Computed values

gaseous Ge(CH2SiMe3)Cl3, name: trichloro(trimethylsilylmethyl)germane by ωB97M-V//ωB97X-D3(BJ) => C 2p character of the vertically ionized orbital 57 %, Cl 3p character of the vertically ionized orbital 22 %, Si 3p character of the vertically ionized orbital 10 %, H 1s character of the vertically ionized orbital 5 %, hole-orbital RMS radius (vertical ionisation) 2.6 Å
gaseous Al(iPr)Cl2, name: dichloro(isopropyl)aluminium by ωB97M-V//ωB97X-D3(BJ) => C 2p character of the vertically ionized orbital 55 %, H 1s character of the vertically ionized orbital 17 %, Cl 3p character of the vertically ionized orbital 15 %, Al 3s character of the vertically ionized orbital 6 %, hole-orbital RMS radius (vertical ionisation) 1.9 Å
gaseous GaMeF2, name: difluoro(methyl)gallium by ωB97M-V//ωB97X-D3(BJ) => C 2p character of the vertically ionized orbital 50 %, F 2p character of the vertically ionized orbital 33 %, Ga 4s character of the vertically ionized orbital 6 %, hole-orbital RMS radius (vertical ionisation) 1.8 Å
gaseous CH3, name: methyl radical by ωB97M-V//ωB97X-D3(BJ) => C 2p character of the vertically ionized orbital 99 %, hole-orbital RMS radius (vertical ionisation) 1.1 Å
gaseous SnH3(iPr), name: trihydrido(isopropyl)tin by ωB97M-V//ωB97X-D3(BJ) => C 2p character of the vertically ionized orbital 50 %, H 1s character of the vertically ionized orbital 24 %, Sn 5p character of the vertically ionized orbital 22 %, hole-orbital RMS radius (vertical ionisation) 1.9 Å
gaseous LaCp3, name: tris(cyclopentadienyl)lanthanum by ωB97M-V//ωB97X-D3(BJ) => C 2p character of the vertically ionized orbital 97 %, hole-orbital RMS radius (vertical ionisation) 3.0 Å
gaseous Rh(MeCp)(CO)2, name: dicarbonyl(methylcyclopentadienyl)rhodium by ωB97M-V//ωB97X-D3(BJ) => C 2p character of the vertically ionized orbital 59 %, Rh 4d character of the vertically ionized orbital 29 %, O 2p character of the vertically ionized orbital 9 %, hole-orbital RMS radius (vertical ionisation) 2.1 Å
gaseous CH2=CF, name: 1-fluorovinyl radical by ωB97M-V//ωB97X-D3(BJ) (remark: spin-contaminated) => C 2p character of the vertically ionized orbital 58 %, C 2s character of the vertically ionized orbital 15 %, F 2p character of the vertically ionized orbital 15 %, H 1s character of the vertically ionized orbital 8 %, proportion of the orbital vacated on vertical ionisation lying outside the occupied shells of the free atoms 4 %, hole-orbital RMS radius (vertical ionisation) 1.3 Å
gaseous SnMe3Et, name: ethyltrimethyltin by ωB97M-V//ωB97X-D3(BJ) => C 2p character of the vertically ionized orbital 65 %, Sn 5p character of the vertically ionized orbital 17 %, H 1s character of the vertically ionized orbital 13 %, hole-orbital RMS radius (vertical ionisation) 2.0 Å
gaseous C2H5, name: ethyl radical by ωB97M-V//ωB97X-D3(BJ) => C 2p character of the vertically ionized orbital 88 %, H 1s character of the vertically ionized orbital 11 %, hole-orbital RMS radius (vertical ionisation) 1.3 Å
gaseous Rh(allyl)3, name: tris(allyl)rhodium by ωB97M-V//ωB97X-D3(BJ) => C 2p character of the vertically ionized orbital 89 %, Rh 4d character of the vertically ionized orbital 6 %, hole-orbital RMS radius (vertical ionisation) 2.3 Å
gaseous AlMe2(iPr), name: isopropyldimethylaluminium by ωB97M-V//ωB97X-D3(BJ) => C 2p character of the vertically ionized orbital 69 %, H 1s character of the vertically ionized orbital 16 %, Al 3p character of the vertically ionized orbital 9 %, hole-orbital RMS radius (vertical ionisation) 2.0 Å
gaseous Sc(vinyl)Cl2, name: dichloro(vinyl)scandium by ωB97M-V//ωB97X-D3(BJ) => C 2p character of the vertically ionized orbital 61 %, Sc 3d character of the vertically ionized orbital 12 %, H 1s character of the vertically ionized orbital 10 %, C 2s character of the vertically ionized orbital 7 %, Cl 3p character of the vertically ionized orbital 4 %, proportion of the orbital vacated on vertical ionisation lying outside the occupied shells of the free atoms 5 %
gaseous HfCp(OH)3, name: (cyclopentadienyl)trihydroxohafnium by ωB97M-V//ωB97X-D3(BJ) => C 2p character of the vertically ionized orbital 83 %, O 2p character of the vertically ionized orbital 8 %, Hf 5d character of the vertically ionized orbital 6 %, hole-orbital RMS radius (vertical ionisation) 1.9 Å
gaseous InMe2(CF3), name: dimethyl(trifluoromethyl)indium by ωB97M-V//ωB97X-D3(BJ) => C 2p character of the vertically ionized orbital 41 %, F 2p character of the vertically ionized orbital 26 %, In 5p character of the vertically ionized orbital 14 %, C 2s character of the vertically ionized orbital 12 %, proportion of the orbital vacated on vertical ionisation lying outside the occupied shells of the free atoms 4 %, hole-orbital RMS radius (vertical ionisation) 2.0 Å
gaseous Ir(C5Me5)(CO), name: carbonyl(pentamethylcyclopentadienyl)iridium by ωB97M-V//ωB97X-D3(BJ) (remark: a ground state's spin is unsure) => C 2p character of the vertically ionized orbital 36 %, Ir 5d character of the vertically ionized orbital 28 %, Ir 6s character of the vertically ionized orbital 24 %, proportion of the orbital vacated on vertical ionisation lying outside the occupied shells of the free atoms 5 %, hole-orbital RMS radius (vertical ionisation) 2.0 Å